First-principles data

r2SCAN+rVV10 predicts that α-BiBr (C2/m) (at 300 K) has a median free path (heat carriers) of 7.4 nm, a median speed (heat carriers) of 1.1 km/s and a median lifetime (heat carriers) of 8.3 ps.